Within DFT-r2SCAN, Ca3La3Pt4 (space group Amm2, no. 38) is found to have a formation energy from the elements of -1.00 eV atom⁻¹.
Within DFT-r2SCAN, La2N2S (space group C2/c, no. 15) is found to have a formation energy from the elements of -1.79 eV atom⁻¹.
Within r2SCAN+rVV10, RbLiSe (space group P4/nmm) is found to have a formation energy from the elements of -1.39 eV atom⁻¹.
Within DFT-r2SCAN, NaGaP (space group C2/m, no. 12) is found to have a formation energy from the elements of -0.51 eV atom⁻¹.